Calculated properties

At the r2SCAN+rVV10//rev-vdW-DF2 level, adsorbed SiH3SiHSiH3 on tetragonal WSi2(112) (Si termination, 6.4 Br/nm² preadsorbed) (1.24 nm² cell) (remark: the same calculation in rev-vdW-DF2 missed its lab check on clean surfaces; the surface itself rearranges; the layer rearranges into a higher form than its reference, and a lower one may exist; the layer has a lower arrangement that the search missed) shows a formation energy ΔEf with respect to gaseous SiH4 and H2 of -0.39 eV and a ΔΔE_ads vs. clean surface (positive = weaker binding) of 0.76 eV. At the r2SCAN ΔSCF on HSE06 geometries level, a C atom (bonded to 3 Si at 1.80 to 1.85 Å; 1.6 Å from the defect's centre; 0.9 Å into the 4H-SiC from the interface at the C face (000-1) of 4H-SiC) at interstitial H (charge -1; 0.5 Å into the amorphous SiO2 from the interface at the C face (000-1) of 4H-SiC) in a stack of nitrided SiO2 on the (0001) and (000-1) faces of 4H-SiC (remark: atoms' shifts narrowly missed their lab check; one small model of the interface; its carriers may lie in a trap of the stack's own; the H stays a proton, with its electrons on the stack's own atoms) shows a C 1s binding energy shift with respect to the average in the interior of defect-free 4H-SiC of -1.44 eV. According to r2SCAN ΔSCF, an O atom (neighbours Ga at 1.88 Å (which has 4 O), In at 2.06 Å (4 O), In at 2.23 Å (6 O); 1.68 Å from the defect) at an O vacancy (charge +2; the missing O was bonded to 1 In, 1 Ga and 1 Zn; nearest metals Ga at 1.9 Å, Zn at 2.0 Å, In at 2.6 Å, Ga at 3.3 Å and Ga at 3.3 Å) in a-InGaZnO (In:Ga:Zn = 2:1:2) (remark: not checked against measurements; a learned potential made the glass; includes a lasting rearrangement of the glass; without the cell's charged background, about 0.2 eV higher per unit of positive charge) has an O 1s chemical shift in binding energy, referenced to the average of all O sites in the defect-free film of 0.20 eV. At the optB88-vdW//rev-vdW-DF2 level, the reaction Ni(CH2CHCH2)2(g) → Ni(s) + 7/2 C(s) + 5/2 CH4(g) (remark: this method missed its lab check, putting depositions too far uphill) shows a reaction energy (electronic) of -3.89 eV, a thermodynamic driving force as ΔG of reaction at 200 °C, each gas at 1 bar of -4.66 eV, a thermodynamic driving force as ΔG of reaction at 300 °C, each gas at 1 bar of -4.80 eV and a thermodynamic driving force as ΔG of reaction at 400 °C, each gas at 1 bar of -4.94 eV. At the r2SCAN ΔSCF level, amorphous In-Ga-O with In:Ga = 3:1 (defect-free, quenched sample 5) (remark: such values missed their lab check; a learned potential made the glass) shows an offset of the average oxygen 1s minus indium 3d binding-energy difference from the crystalline In2O3 value of -0.01 eV and a shift in the mean binding-energy separation (O 1s minus Ga 2p) with respect to crystalline β-Ga2O3 of -0.41 eV. At the HISS level, a near-interface V_O plus N for SiO2 on Si(001) (interface model 3) (1.8 Å into the amorphous SiO2 from interface 1) (remark: one site in one model; includes a wider rearrangement of the stack; the defect moves or rebonds away from this site; its depth differs with its charge; the same calculation in HSE06 missed its lab check) shows a thermodynamic charge-state transition energy (+1/0) from the top of the silicon valence band of 0.62 eV. At the r2SCAN+rVV10 on rev-vdW-DF2 geometries level, an ordered monolayer of the carboxylic acid C11H5F17O2 (R-COOH → RCOO* + ½ H2, R = 1H,1H,2H,2H-perfluorodecyl) on pristine Ni(111) (3.21 molecules per nm², 1 per cell) (remark: not checked against measurements) shows a monolayer formation energy per molecule from the uncoated substrate and the vapor (negative values favorable) of -1.97 eV and a Φ_bare of 5.02 eV. At the binary-encounter-Bethe (BEB) theory on G0W0 levels//ωB97X-D3(BJ) level, gaseous LaS (name: lanthanum monosulfide) (remark: not checked against measurements) shows a total EI cross section (50 eV) of 13.4 Å², a total EI cross section (70 eV) of 12.7 Å², a total EI cross section (100 eV) of 11.4 Å², a total EI cross section (200 eV) of 8.09 Å², a total EI cross section (500 eV) of 4.39 Å² and a total EI cross section (1000 eV) of 2.57 Å². At the LAK on r2SCAN geometries level, an H atom (neighbours Ga at 1.54 Å (which has 3 O); nearest O at 2.39 and 2.78 Å) at an O vacancy with one H 2.3 Å away (charge -1; as H on metal; the missing O was bonded to 1 In and 2 Ga; the metals nearest to the vacant site are Ga at 1.5 Å, Zn at 1.6 Å, Zn at 2.3 Å, Ga at 2.5 Å and Ga at 3.0 Å) in amorphous InGaZnO4 (remark: such values missed their lab check, which had only other elements; a learned potential made the glass; metals trap two of the electrons, and in HSE06 such forms are almost never as stable as charge +1) shows a ²H quadrupole coupling constant C_Q of 0.081 MHz and an asymmetry parameter of the nuclear quadrupole interaction of 0.09. At the DFT (r2SCAN) level, interstitial H near the interface of amorphous Y2O3 on amorphous SiO2 (5.6 Å into the amorphous Y2O3 from interface 2, bonded to 1 O + 1 Y at charge +1, bonded to 4 Y at charge -2) (remark: one site in one model; shallow levels aren't counted; its depth differs with its charge) shows an equilibrium charge state for EF = E_VBM of a-Y2O3 of 1 e and a stable charge state with the Fermi level at the conduction band minimum of a-Y2O3 of -1 e. At the RPBE//r2SCAN+rVV10 level, the reaction Hf(Me2amd)* + H(Me2amd)(g) → Hf(Me2amd)2* + H* (on O) (Me2amd = N,N'-dimethylacetamidinate) at a top Hf atom (originally bonded to 6 O) on m-HfO2(-111), clean surface (1.31 nm² cell) (remark: not checked against measurements; a state may be metastable) shows a reaction energy of ligand uptake of 1.10 eV. According to rev-vdW-DF2, SiH2Cl on the Si-terminated CoSi2(111) surface bearing 1.3 N,N′-diisopropylacetamidinate ligands per nm² (1.49 nm² cell, iPr-amd: N,N'-diisopropylacetamidinate) has an adsorbate net charge from Bader charge analysis of -0.18 e, a work function shift upon adsorption of 0.04 eV and a highest unscaled harmonic adsorbate frequency ω_max of 2103 cm-1. According to CCSD(T)//ωB97X-D3(BJ), the gas-phase formation of Al(CH3S)Cl2 and HCl from AlCl3 and CH3SH by protonolysis has a heat of reaction ΔH at 298 K of 45.6 kJ/mol. According to DFT (r2SCAN), W on Ga's site near the interface of amorphous Al2O3 on amorphous InGaZnO4 (0.6 Å into the amorphous InGaZnO4 from interface 2, at a site bonded to 5 O) (remark: one site in one model; one charge is only metastable; the glass itself may hold the carrier; an unsure charge correction) has an E(+2/+1) − EV, with EV of amorphous InGaZnO4 of 2.35 eV. According to LAK on r2SCAN geometries, an In atom (bonded to 6 O; 2.66 Å from the defect) at an O vacancy (charge +2; the missing O was bonded to 1 In and 3 Ga; nearest metals Ga at 2.2 Å, Ga at 2.3 Å, Ga at 2.3 Å, In at 2.7 Å and Ga at 3.0 Å) in amorphous In-Ga-O with In:Ga = 1:1 (remark: such values missed their lab check, which had only other elements; a learned potential made the glass) has a ¹¹⁵In quadrupole coupling C_Q (eQV_zz/h) of 269 MHz. According to HSE06 ΔSCF on r2SCAN geometries, a pair made of a beryllium-for-gallium substitution and a hafnium-for-gallium substitution in monoclinic Ga2O3 (charge 0, on the Ga site with 6 O at 1.94 to 2.08 Å and the Ga site with 4 O at 1.84 to 1.87 Å, atom: O with 1 Be at 1.73 Å, 1 Ga at 1.97 Å and 1 Hf at 1.97 Å, 1.7 Å from the defect) (remark: such values missed their lab check) has an O 1s binding energy shift with respect to the corresponding site in the pristine bulk of -0.27 eV and an O 1s XPS chemical shift vs. the mean of all oxygen sites in the defect-free crystal of -0.50 eV. According to hybrid DFT (HSE06), a pair made of a beryllium-for-gallium substitution and an arsenic vacancy in cubic GaAs (charge -1, spin 1/2, about Cs symmetry, nucleus: Be with 3 As at 2.20 to 2.21 Å, part of the defect, 4.31 Å from the atom with the most spin) (remark: this charge is never the stable one) has a smallest in absolute value of the three ⁹Be principal hyperfine couplings of 0.04 MHz, an intermediate-magnitude principal ⁹Be hyperfine value of 0.07 MHz and a largest in absolute value of the three ⁹Be principal hyperfine couplings of -0.21 MHz. According to harmonic transition-state theory on r2SCAN+rVV10//rev-vdW-DF2, the reaction Hf(CH3O)(MeCp)2(NH2)* → Hf(MeCp)2(NH2)* + CH3O* on Hf/N-terminated HfN(100) (remark: the same calculation in rev-vdW-DF2 missed its lab check on barriers) has a 200 °C forward rate constant, log10(k/s⁻¹) of -1.1, a 300 °C forward rate constant, log10(k/s⁻¹) of 1.3, a 400 °C forward rate constant, log10(k/s⁻¹) of 2.9 and a log10 of the backward rate constant in site⁻¹ s⁻¹ at 300 °C and unit coverages of 3.2. At the level of a mean-field microkinetic model on optB88-vdW//rev-vdW-DF2 (worse than guessing on published processes), thermal ALD of Pt on Pt(111) from Pt(acac)2, then N2H4 (doses: 10 Pa for 2 s then 100 Pa for 10 s, with 5 s purges, acac: acetylacetonate) (remark: this model missed its lab check; the model has no sink for the precursor's carbon, so any that stays limits growth) shows an ALD window start temperature (temperature scan 50 to 400 °C) of 325 °C. According to PBEsol on HSE06 geometries, Ti on Hf's site next to a vacancy of O in HfSiO4 (space group I41/amd) (charge +1, spin 1/2, about Cs symmetry, nucleus: O with 1 Si at 1.65 Å, 1 Hf at 2.19 Å and 1 Ti at 2.19 Å, 2.19 Å from the atom with the most spin) (remark: the sign means little, as η is near 1) has an oxygen-17 quadrupole coupling constant (QCC) of 3.40 MHz. According to RPBE on r2SCAN+rVV10 geometries, a shorted capacitor of wurtzite Al0.67Sc0.33N (0001) on Pt(111) and under Au(111) (8 cation planes thick, ordered alloy with zigzag chains of the rarer cation, fcc Pt and fcc Au strained to fit the film, abrupt single-domain model, at the top electrode) (remark: the same calculation in r2SCAN+rVV10 missed its lab check; includes any change in the interface's bonding) has an n-type SBH difference between polarization states (away from minus toward the electrode) of 0.79 eV. According to transition-state theory on HSE06-D3(BJ)//r2SCAN+rVV10 with a ωB97M-V cluster correction, the etch step (*O)3SiF + H2O(g) → (*O)2SiF(OH) + *OH (H2O breaking the Si-O back bond) on amorphous SiO2 with 1.4 free OH per nm² (at the Si that starts bonded to F at 1.58, O at 1.63, O at 1.63 and O at 1.65 Å, whose 1.65 Å bond breaks, 1.45 nm² cell) (remark: r2SCAN+rVV10 missed its lab check on barriers; a higher saddle may lie on the way; one patch of a glass that a learned potential made; one site of one small amorphous model; the barrier may be largely the molecule's release from another site; the surface is metastable, as it has a lower form) has a log10 reaction rate (s⁻¹ per free site, from gas, 1 Torr, 250 °C) of -3.8, a log10 reaction rate (s⁻¹ per free site, from gas, 1 Torr, 600 °C) of -1.6, a log10 of the rate constant in s⁻¹ for reaction from the adsorbed state at 25 °C of -9.9, a log10 of the rate constant in s⁻¹ for reaction from the adsorbed state at 250 °C of -0.2 and a log10 of the rate constant in s⁻¹ for reaction from the adsorbed state at 600 °C of 4.9. According to DFT (r2SCAN), a Zn atom (bonded to 4 O; 2.93 Å from the defect) at interstitial H (charge -1; as a hydroxyl; nearest metals In at 2.6 Å, In at 2.6 Å, In at 2.6 Å, Ga at 2.7 Å and Zn at 2.9 Å) in amorphous In-Ga-Zn oxide (In:Ga:Zn = 5:1:6) (remark: such values missed their lab check; a learned potential made the glass; it may ionize in a larger cell; metals trap two of the electrons, and in HSE06 such forms are almost never as stable as charge +1; includes a lasting rearrangement of the glass) has a C_Q (e²qQ/h) of ⁶⁷Zn of 25.5 MHz and an asymmetry parameter of the nuclear quadrupole interaction of 0.50. At the RPBE on r2SCAN geometries level, zirconium diffusing interstitially in Ta4N5 (space group I4/m) (remark: not checked against measurements) shows a migration barrier in all three dimensions of 5.14 eV and a dissolution energy of Zr at the rate-limiting saddle point (reference: bulk zirconium) of 4.76 eV. At the hybrid DFT (HSE06) level, V_O with added N near the a-SiO2/a-InGaZnO4 interface (2.2 Å into the amorphous InGaZnO4 from interface 1) (remark: one site in one model; shallow levels aren't counted; the passivant doesn't stay bonded at the defect; includes a wider rearrangement of the stack; a more oxidized form may be more stable) shows an equilibrium charge state for EF = E_VBM of a-InGaZnO4 of 5 e. At the DFT (r2SCAN) level, Al substituting for Ru at the Σ7 (321)[-111] symmetric tilt grain boundary in CsCl-type RuAl (substituting for Ru 2.1 Å from the boundary plane, one antisite atom per 1.00 nm²) (remark: not checked against measurements) shows an E_seg relative to a substitutional site in bulk RuAl (negative if bound) of -0.36 eV. At the DFT (r2SCAN) level, an O atom (bonded to 3 In; 3.67 Å from the defect) at an O vacancy holding one H (charge -1; as H on metal; the missing O was bonded to 4 In; nearest metals In at 2.0 Å, In at 2.5 Å, In at 2.5 Å, Ga at 2.7 Å and In at 3.2 Å) in amorphous In-Ga-Zn oxide (In:Ga:Zn = 10:1:1) (remark: such values missed their lab check; a learned potential made the glass; it may ionize in a larger cell; metals trap two of the electrons, and in HSE06 such forms are almost never as stable as charge +1; includes a lasting rearrangement of the glass) shows a ¹⁷O NMR quadrupolar coupling parameter C_Q of 4.24 MHz and an asymmetry parameter of the nuclear quadrupole interaction of 0.36. At the LC-ωPBE-D3(BJ)/SMD//B3LYP-D4 level, the aqueous cleavage of the Zn-Te bond of Zn(OH)(H2O)2-TeH (a cluster model of ZnTe) by OH⁻ (3 further explicit waters, etchant at 1 mol/L, hydrolysis) (remark: this method missed its lab check; the metal has fewer neighbors than in many solids, so may react far more easily than its film; the metal may hold too few waters; ωB97M-V's barriers on metals are below measured ones) shows a ΔG‡(25 °C, largest rise from reactants or any earlier minimum) of 42.4 kJ/mol and a log10 k (Eyring, per bond, k in s⁻¹, 25 °C, 1 M etchant) of 5.4. According to HSE06 on r2SCAN+rVV10 geometries, Zn/Hf co-substituted AlN in the layered hexagonal phase, kept flat, with cation-site fractions of 16.7% and 16.7%, respectively (clamped to the wurtzite phase's (0001) plane at +3% biaxial strain, one quasi-random Al32Zn8Hf8N48 cell) (remark: not checked against measurements) has an energy relative to the wz film of 154.4 meV per formula unit. At the DFT (r2SCAN) level, Tc on Zr's site in monoclinic ZrO2 (space group P21/c) (net spin 1 μB at charge -4 and 0 μB at charge -5) (remark: one charge is never the lowest (negative U); the host also self-traps holes; such values missed their lab check) shows a spectral width of the emission at T = 0 K (h⁺ capture, initial q = -5) of 0.47 eV. At the r2SCAN+rVV10 level, the band of the bend of GeH bonded to Ge and two Si (2 modes per cell) at the reacting site before the step Si-H* + Hf(NEtMe)4 → Si-Hf(NEtMe)3* + HNEtMe on H:Si0.5Ge0.5(100)-2×1 with both atoms of every dimer singly H-terminated (1.2 nm² cell) (remark: not checked against measurements; one random arrangement of the alloy) shows a surface-normal component of the infrared intensity per cell of 0.3 km/mol. According to ωB97X-D3(BJ), gaseous BCl2(NiPr2)⁻ (doublet, anion of: dichloro(diisopropylamino)borane) (remark: the ion is at best metastable) has an E_ZPE of 5.461 eV.